HZO (Pc), germanium substituting for hafnium, chemically ordered alloy, most stable configuration at every charge state
functional: HSE06
remark: not checked against measurements
relaxation volume in charge state 0: -1.0 Å3
slope of the defect formation energy versus biaxial strain in the (001) plane (tensile positive) for charge state 0: -6 meV/%
strain coefficient of the formation energy for uniaxial stress along [100], tension positive, charge state q = 0: -57 meV/%

gas-phase reaction cyclo[CH(SiCl3)CHCHCHCH] → cyclo[C(SiCl2)CHCHCHCH] + HCl
functional: ωB97M(2)//PBE0-D3(BJ)
remark: the same calculation in ωB97M-V missed its lab check on main-group barriers; the saddle lies below the separated products
activation enthalpy ΔH‡ at 298 K, one step: 298.2 kJ mol⁻¹

gas-phase dissociative ionization e⁻ + Ir(C5Me5)(cod) → Ir(cod)⁺ + C5Me5 + 2 e⁻, cod: 1,5-cyclooctadiene
functional: PBE0-D3(BJ)//ωB97X-D3(BJ)
remark: not checked against measurements
minimum energy thermochemically required for the reaction at 0 K: 10.78 eV

B-tantala (C2/c), chlorine substituting for oxygen, 4e Wyckoff site, 2 Ta neighbours, mean distance 1.91 Å
functional: DD-RSH-CAM
shortest Cl–Ta separation, defect charge +1: 2.44 Å
Cl off-site displacement, q = +1: 0.54 Å
shortest Cl–Ta separation, defect charge 0: 2.41 Å
Cl off-site displacement, q = 0: 0.60 Å